Simulation summary

r2SCAN+rVV10 gives Mn5WTe8 (C2, #5) (remark: the magnetic order is undecided) a net magnetization of 1.07 μB/atom.
r²SCAN predicts that SrLaCuCoO5 (P4mm) has a net magnetization of 0.00 μB/atom.
GGA-PBE predicts that GdO2H (R-3m) has a net magnetization of 0.00 μB/atom.
r²SCAN predicts that AgAuF4 (P4/mbm, #127) has a net magnetization of 0.00 μB/atom.
r2SCAN+rVV10 gives Pb2AlBr7 (P31m, #157) a net magnetization of 0.00 μB/atom.
r²SCAN predicts that MgZr3Sb5 (P63/mcm) has a net magnetization of 0.00 μB/atom.
HSEsol gives Na2Be2AsP (P4mm) a net magnetization of 0.00 μB/atom.
r2SCAN+rVV10 gives Li2GeN2 (P21/c, #14) a net magnetization of 0.00 μB/atom.
r²SCAN gives Ba2HfSnO6 (Fm-3m) a net magnetization of 0.00 μB/atom.
r²SCAN predicts that Ta3V2Os3 (C2, #5) has a net magnetization of 0.00 μB/atom.
GGA-PBE predicts that Gd4CO4 (R-3m) has a net magnetization of 0.00 μB/atom.
r2SCAN+rVV10 gives Eu3Si2Se6 (C2/m) a net magnetization of 1.91 μB/atom.
r2SCAN+rVV10 predicts that LiBi3O4I2 (Cmcm, #63) has a net magnetization of 0.00 μB/atom.
r²SCAN predicts that ZrTiFe4 (F-43m, #216) has a net magnetization of 1.15 μB/atom.
r²SCAN gives Rb2Hg3In (R-3m, #166) a net magnetization of 0.00 μB/atom.
GGA-PBE predicts that Na2ZnH4 (Fddd, #70) has a net magnetization of 0.00 μB/atom.
r2SCAN+rVV10 gives Ni2UO6 (P312, #149) a net magnetization of 0.22 μB/atom.
r2SCAN+U predicts that NaFe2F6 (P321, #150) (remark: the magnetic order is undecided) has a net magnetization of 0.11 μB/atom.
GGA-PBE predicts that 2H-MoTe2 (P63/mmc, #194) has a net magnetization of 0.00 μB/atom.
r²SCAN predicts that K5Fe2P4 (C2, #5) has a net magnetization of 0.00 μB/atom.
r²SCAN gives Ta2NbAu (Ama2, #40) a net magnetization of 0.00 μB/atom.
r2SCAN+rVV10 predicts that KFeCl3 (Pnma, #62) has a net magnetization of 0.00 μB/atom.
r2SCAN+D4 predicts that SiH2F2 (P21/c, #14) has a net magnetization of 0.00 μB/atom.
r2SCAN+rVV10 predicts that ZrMnBe (Imma, #74) has a net magnetization of 0.00 μB/atom.
HSEsol gives ZrCl2 (Pnma, #62) a net magnetization of 0.00 μB/atom.
r2SCAN+rVV10 gives SnCl2 (Pm, #6) a net magnetization of 0.00 μB/atom.
GGA-PBE predicts that PbI2 (P1) has a net magnetization of 0.00 μB/atom.
r²SCAN predicts that Ru3RhGe4 (R3, #146) has a net magnetization of 0.12 μB/atom.
r²SCAN gives AgSnSe2 (R-3m, #166) a net magnetization of 0.00 μB/atom.
r²SCAN predicts that NaNbO3 (Fd-3m) has a net magnetization of 0.00 μB/atom.
r²SCAN predicts that GdYZr3N5 (Cm) (remark: the magnetic order is undecided) has a net magnetization of 0.69 μB/atom.
r²SCAN gives TlInF4 (P4/mmm) a net magnetization of 0.00 μB/atom.